Calculated properties

r2SCAN ΔSCF on r2SCAN+rVV10 geometries run on AlN(0001) surface with three F atoms per four surface Al atoms, surface Al atom (bonded to 3 N, and to Cl of the adsorbate; 1.9 Å below the adsorbate-free surface's top heavy atom) beside reacted SiH2Cl2 (split into ClH2Si (on Al and F) and Cl (on Al)), at a coverage of 1.00/nm² (remark: its lab check passed, but had no case like this; the slab has an unscreened polarization field; the slab's own field lowers the top's lines by roughly 0.55 eV against the substrate's; its calibration, in a metal, may not carry over; other products may be lower) finished: Al 2p3/2 binding energy (referenced to the vacuum level of the adsorbate-free surface, calibrated to one measured line) = 80.54 eV